Computed values

crystal & system & theory & remark & shortest bond length Rh-Rh [Å] & longest bond length Rh-Rh [Å] & bond length Rh-Cl (to the adsorbate) [Å] \\
\hline
clean Rh(111) & surface Rh atom (bonded to 9 Rh, and to Cl of the adsorbate; level with the adsorbate-free surface's top heavy atom; one of 5 alike) beside the adsorbed product of the step MoOCl4 → MoOCl3* + Cl*, coverage 1.01 × 10¹⁴ cm⁻² & r2SCAN+rVV10 & the product may have lower forms & 2.62 & 2.76 & 2.45 \\